We ran PBEsol on r2SCAN geometries on calcium impurity atoms dissolved in hexagonal niobium disilicide (NbSi<sub>2</sub>) in P6<sub>2</sub>22, no. 180 (rich limits from the elemental reference phases or the onset of spontaneous vacancy formation, neglecting secondary compound phases) (remark: the same calculation in r2SCAN missed its lab check) and found that its activation energy for Si-vacancy-mediated diffusion at equilibrium under Nb-rich conditions, referenced to the most stable site is 2.25 eV and its equilibrium activation energy Q for diffusion via Si vacancies in the Si-rich limit, measured from its lowest-energy site is 5.71 eV.